DFT results

As2O3 in Cc
functional: r2SCAN+rVV10
computed minimum direct energy gap: 3.56 eV
lab value: As2O3 (monoclinic, P21/c): band gap = 4.0 eV

CuMnSI in Cc
functional: HSE06
computed minimum direct energy gap: 2.97 eV
theoretical density: 4.49 g/cm3

RaTiS3 in Cmc21
functional: HSE06
computed minimum direct energy gap: 0.81 eV

CsBiF6 in R-3
functional: HSE06
computed minimum direct energy gap: 5.69 eV
theoretical density: 4.61 g/cm3
signed distance to the hull of all other phases (positive above): -141 meV/atom

Cs2SrTa2O7 in I4/mmm
functional: HSE06
computed minimum direct energy gap: 4.18 eV

Mg4SiP4 in P-43m
functional: HSE06
computed minimum direct energy gap: 0.11 eV

LiIn2F7 in Cmme
functional: r²SCAN
computed minimum direct energy gap: 5.46 eV

Li2VIO7 in P1
functional: r2SCAN+U
computed minimum direct energy gap: 1.54 eV

Mg6O5(OH)2 in R-3m
functional: r2SCAN+rVV10
computed minimum direct energy gap: 5.27 eV

Lu4N2Se3 in C2/m
functional: HSE06
computed minimum direct energy gap: 2.36 eV

Cs2NaP7 in P1
functional: HSEsol
computed minimum direct energy gap: 2.85 eV
theoretical density: 2.61 g/cm3
signed distance to the hull of all other phases (positive above): 71 meV/atom

RbTl4Cl5 in C2/m
functional: r2SCAN+rVV10
computed minimum direct energy gap: 3.13 eV

Li2ScGaO4 in I-4m2
functional: HSE06
computed minimum direct energy gap: 5.81 eV

KNaSe2 in P63/mmc
functional: HSE06
computed minimum direct energy gap: 1.55 eV

MgAl3ZrN5 in R3m
functional: HSE06
computed minimum direct energy gap: 3.37 eV

BaSr2Cl6 in Immm
functional: HSE06
computed minimum direct energy gap: 6.77 eV

SnP2SeS5 in P1
functional: HSE06+D3
computed minimum direct energy gap: 2.16 eV
theoretical density: 3.52 g/cm3
signed distance to the hull of all other phases (positive above): 3 meV/atom

RbYSe2 in R-3m
functional: HSE06
computed minimum direct energy gap: 3.63 eV

elpasolite Cs2NaScF6 in Fm-3m
functional: r²SCAN
computed minimum direct energy gap: 7.68 eV

AgCNO in Cmcm
functional: HSE06
computed minimum direct energy gap: 3.60 eV

CsCrCl3 in C2/c
functional: HSE06
computed minimum direct energy gap: 3.29 eV

La2NiCoO6 in R-3
functional: r2SCAN+U
computed minimum direct energy gap: 1.11 eV

(SBr3)(SO3Cl) in P-1
functional: PBE+D3
computed minimum direct energy gap: 2.38 eV

K2NaTlP2 in Ibam
functional: HSE06
computed minimum direct energy gap: 1.37 eV